Simulation summary

## unsupported (011) nanosheet comprising 7 cationic layers of orthorhombic Pbcn-ZrO2, bare slab, Miller indices for a 5.0 × 5.6 × 5.2 Å cell
r2SCAN+rVV10 results
remark: not checked against measurements; the Pbcn crystal isn't quite a minimum; it may have no barrier to the lower form; only metastable
surface stress f_xx (x along the 5.03 Å cell edge, tensile > 0): -1.23 N/m
diagonal component of the surface stress tensor perpendicular to the 5.03 Å lattice vector (tension taken as positive): -1.33 N/m
absolute shear surface stress along the 5.03 Å lattice vector: 0.01 N/m